crystal & space group & system & measured & functional & electron affinity [eV] \\
\hline
In2Ga2AlP5 & R3m & (11-20) surface, 8.0 Å film & - & LDA & 4.3 \\
pyrite-type tin dioxide(001) slab & Pa-3, No. 205 & d_slab = 10.3 Å & SnO2 (P42/mnm): electron affinity = 4.45 eV & GGA-PBEsol & 7.0 \\